First-principles data

DFT-r2SCAN gives TaVSi4 (P2) an E_form of -0.43 eV per atom.